{"formula": "fluorinated α-Al₂O₃(0001), 15.3 F nm⁻² in bridging sites", "case": "recoil ejection of AlF3 from the surface, outward-normal kick to the whole AlF₃ group incl. shared ligands, 3 Al-O and 3 F-Al bonds to the surface, Al 0.84 Å below the highest atom, 1.37 nm² cell, 0 K, one trajectory, 6.572 eV recoil", "xc": "r²SCAN molecular dynamics", "remark": "may be off, as the trajectory didn't conserve energy well", "magnetic moment within the AlF3's atomic spheres (at 15.09 fs) [μB]": 0.00, "magnetic moment within the AlF3's atomic spheres (at 37.54 fs) [μB]": 0.00, "magnetic moment within the AlF3's atomic spheres (at 79.54 fs) [μB]": 0.00, "magnetic moment within the AlF3's atomic spheres (at 145.54 fs) [μB]": 0.00, "magnetic moment within the AlF3's atomic spheres (at 223.53 fs) [μB]": 0.00}